{"formula": "pentatitanium trisilicide", "sg": "P6_3/mcm, no. 193", "case": "Cl hopping between interstitial positions, along the [001] axis of most rapid transport, exposed to HCl and H2 at 1 bar each, treated as a dilute solid solution with no compound precipitation", "xc": "r2SCAN + harmonic transition-state theory", "remark": "not checked against measurements; one saddle of the network is mostly a move of host atoms, with an assumed prefactor", "log10 P (permeability in atoms/m/s, T = 800 °C)": 6.0}
{"formula": "Al", "sg": "Fm-3m", "case": "Br migration by the interstitial mechanism, under 1 bar each of HBr and H2, as if the solution stayed dilute and no compound formed", "xc": "RPBE + harmonic transition-state theory on rescaled r2SCAN geometries and vibrations", "remark": "not checked against measurements; the small cell strains the interstitial, raising its energy; the small cell strains the saddle, raising its energy; the barrier differs much at the rougher settings that chose the path", "log10 P (permeability in atoms/m/s, T = 100 °C)": -53.9, "log10 P (permeability in atoms/m/s, T = 400 °C)": -22.0, "log10 P (permeability in atoms/m/s, T = 800 °C)": -7.2}
{"formula": "vanadium disilicide", "sg": "P6_222, no. 180", "case": "S hopping between interstitial positions, via S–Si kick-out, fastest direction in (001), S2 partial pressure 1 bar, dilute limit with compound formation ignored", "xc": "r2SCAN+rVV10 + harmonic transition-state theory on rescaled r2SCAN geometries and vibrations", "remark": "not checked against measurements; an unconverged hop may be higher; reaching this path from the most stable site may cost more", "log10 P (permeability in atoms/m/s, T = 100 °C)": -54.7, "log10 P (permeability in atoms/m/s, T = 400 °C)": -22.9, "log10 P (permeability in atoms/m/s, T = 800 °C)": -8.1}
{"formula": "IrAl", "sg": "Pm-3m, no. 221", "case": "I hopping between interstitial positions, exposed to I2 at 1 bar, extrapolated from infinite dilution, ignoring compound formation", "xc": "r2SCAN + harmonic transition-state theory", "remark": "not checked against measurements; the real crystal is probably full of vacancies, unlike this ideal one; the small cell strains the interstitial, raising its energy; the small cell strains the saddle, raising its energy", "log10 P (permeability in atoms/m/s, T = 100 °C)": -194.1, "log10 P (permeability in atoms/m/s, T = 400 °C)": -99.8, "log10 P (permeability in atoms/m/s, T = 800 °C)": -56.1}
{"formula": "Hf", "sg": "P63/mmc", "case": "Cl migration by the interstitial mechanism, in the fastest direction, within the (001) plane, under 1 bar of Cl2, as if the solution stayed dilute and no compound formed", "xc": "r2SCAN+rVV10 + harmonic transition-state theory on rescaled r2SCAN geometries and vibrations", "remark": "not checked against measurements; beyond the dilute limit, so only a formal value", "log10 P (permeability in atoms/m/s, T = 100 °C)": 2.0, "log10 P (permeability in atoms/m/s, T = 400 °C)": 9.1, "log10 P (permeability in atoms/m/s, T = 800 °C)": 12.4}
{"formula": "titanium mononitride", "sg": "Fm-3m, no. 225", "case": "P hopping between interstitial positions, resting configuration: P substitutes for N and expels it, in 1 bar PH3 + 1 bar H2, ideal dilute solution without compound formation", "xc": "RPBE + harmonic transition-state theory on rescaled r2SCAN geometries and vibrations", "remark": "not checked against measurements; the small cell strains the interstitial, raising its energy; the small cell strains the saddle, raising its energy; a lower path may have been missed", "log10 P (permeability in atoms/m/s, T = 100 °C)": -105.3, "log10 P (permeability in atoms/m/s, T = 400 °C)": -47.9, "log10 P (permeability in atoms/m/s, T = 800 °C)": -21.2}
{"formula": "RuO2", "sg": "P42/mnm", "case": "S migration by the interstitial mechanism, in the fastest direction, nearly isotropic, under 1 bar of S2, as if the solution stayed dilute and no compound formed", "xc": "PBEsol + harmonic transition-state theory on rescaled r2SCAN geometries and vibrations", "remark": "not checked against measurements; run without spin, though r2SCAN would give the crystal moments; a lower path may have been missed", "log10 P (permeability in atoms/m/s, T = 100 °C)": -38.5, "log10 P (permeability in atoms/m/s, T = 400 °C)": -13.7, "log10 P (permeability in atoms/m/s, T = 800 °C)": -2.2}
{"formula": "tantalum mononitride", "sg": "P-62m, no. 189", "case": "S hopping between interstitial positions, kick-out configuration with S in place of N at the energy minimum, transport along the fastest axis [001], H2S/H2 atmosphere with 1 bar of each gas, hypothetical dilute solution with no compound forming", "xc": "r2SCAN + harmonic transition-state theory", "remark": "not checked against measurements; the small cell strains the interstitial, raising its energy; the small cell strains the saddle, raising its energy; one saddle of the network is mostly a move of host atoms, with an assumed prefactor; a lower path may have been missed", "log10 P (permeability in atoms/m/s, T = 100 °C)": -107.0, "log10 P (permeability in atoms/m/s, T = 400 °C)": -50.8, "log10 P (permeability in atoms/m/s, T = 800 °C)": -24.7}
{"formula": "Ta4N5", "sg": "I4/m", "case": "F migration by the interstitial mechanism, on the way F takes a site of N and pushes that atom out, in the fastest direction, along [001], under 1 bar of F2, as if the solution stayed dilute and no compound formed", "xc": "PBEsol + harmonic transition-state theory on rescaled r2SCAN geometries and vibrations", "remark": "not checked against measurements; one hop wasn't confirmed by a DFT saddle, so a barrier may be higher", "log10 P (permeability in atoms/m/s, T = 100 °C)": -32.6, "log10 P (permeability in atoms/m/s, T = 400 °C)": -9.9, "log10 P (permeability in atoms/m/s, T = 800 °C)": 0.6}
{"formula": "tantalum metal", "sg": "Im-3m, no. 229", "case": "B hopping between interstitial positions, p(B2H6) = p(H2) = 1 bar, assuming a dilute solution and no compound formation", "xc": "r2SCAN+rVV10 + harmonic transition-state theory on rescaled r2SCAN geometries and vibrations", "remark": "the same calculation in r2SCAN missed its lab check on diffusivities; beyond the dilute limit, so only a formal value", "log10 P (permeability in atoms/m/s, T = 100 °C)": 16.9, "log10 P (permeability in atoms/m/s, T = 400 °C)": 21.7, "log10 P (permeability in atoms/m/s, T = 800 °C)": 24.1}
{"formula": "Ti2AlC", "sg": "P6_3/mmc, no. 194", "case": "P hopping between interstitial positions, 1 bar P2 atmosphere, fastest transport direction, lying in the (001) plane, ideal dilute solution assumed, compound formation excluded", "xc": "RPBE + harmonic transition-state theory on rescaled r2SCAN geometries and vibrations", "remark": "not checked against measurements; beyond the dilute limit, so only a formal value", "log10 P (permeability in atoms/m/s, T = 100 °C)": 25.1, "log10 P (permeability in atoms/m/s, T = 400 °C)": 21.8, "log10 P (permeability in atoms/m/s, T = 800 °C)": 20.4}
{"formula": "iridium monosilicide", "sg": "Pnma, no. 62", "case": "F hopping between interstitial positions, kick-out configuration with F in place of Si at the energy minimum, transport along the fastest axis [010], HF/H2 atmosphere with 1 bar of each gas, hypothetical dilute solution with no compound forming", "xc": "RPBE + harmonic transition-state theory on rescaled r2SCAN geometries and vibrations", "remark": "not checked against measurements; the barrier along one axis is at rougher settings; one hop wasn't confirmed by a DFT saddle, so a barrier may be higher", "log10 P (permeability in atoms/m/s, T = 100 °C)": -37.8, "log10 P (permeability in atoms/m/s, T = 400 °C)": -13.4, "log10 P (permeability in atoms/m/s, T = 800 °C)": -2.0}